Simulation summary

| formula | case | method | remark | result |
|---|---|---|---|---|
| reaction TiCl4* + Si* → TiCl3* + SiCl* on Si/Ti-terminated C54-TiSi2(131) (axes a < b < c) | - | optB88-vdW//rev-vdW-DF2 | this method puts whole depositions too far uphill | reaction energy (each species adsorbed separately) -0.05 eV |
| clean ruthenium (0001) surface | reaction Hf(OiPr)4 → C12H27HfO4* + H* (by C-H scission; Hf(OiPr)4 = tetraisopropoxohafnium) at a full inhibitor layer of aniline (bound by aniline → C6H6N* + ½ H2; 1.9 per nm²), 1.57 nm² periodic slab model | r2SCAN+rVV10 | not checked against measurements | reaction energy (from the separated reactants to the adsorbed products) -1.68 eV |
| elementary step CH₂CH* → CH₂C* + H* at the Al/Sc-terminated (111) surface of Al₃Sc | - | r2SCAN+rVV10//rev-vdW-DF2 | not checked against measurements | reaction energy (each species adsorbed separately) -0.09 eV |
| Rh(111) with a terrace Cl coverage of 1.0 nm⁻² | etch step *Rh + *Cl → RhCl(g) (the Rh is an adatom, and takes Cl from the terrace), in-plane supercell area: 0.99 nm2 | rev-vdW-DF2//r2SCAN+rVV10 | not checked against measurements; its electronic state is in doubt; r2SCAN+rVV10's magnetism here may be an artefact | reaction energy (to the adsorbed products, before desorption) -0.02 eV |
| the reaction SiH3F* → SiH3* + F* on Mo/Si-terminated tetragonal MoSi2(110) | - | optB88-vdW//rev-vdW-DF2 | not checked against measurements | reaction energy (each species adsorbed separately) 0.29 eV |
| clean TiN (100) facet | reaction MoCl5 → MoCl4* + Cl* at a full inhibitor layer of trichloro(propyl)silane (bound by Si(nPr)Cl3 → SiC3H7Cl2* + Cl*; 1.7 per nm²), less one molecule per cell,, 1.78 nm² periodic slab model | optB88-vdW//r2SCAN+rVV10 | not checked against measurements; its electronic state is in doubt | reaction energy (from the separated reactants to the adsorbed products) -5.25 eV |
| surface reaction AlH(CH₃)₂F(ads) + RhF₅(ads) → Rh(CH₃)F₅(ads) + AlH(CH₃)F(ads) on Al/Rh-terminated RhAl(110) | - | r2SCAN+rVV10//rev-vdW-DF2 | this method puts whole depositions too far uphill; a pose with a barely broken bond is lower | reaction energy (each species adsorbed separately) 0.83 eV |
| the reaction SiI3* → SiI2* + I* on Ru/Si-terminated CsCl-type RuSi(110) | - | r2SCAN+rVV10//rev-vdW-DF2 | not checked against measurements | reaction energy (each species adsorbed separately) 0.16 eV |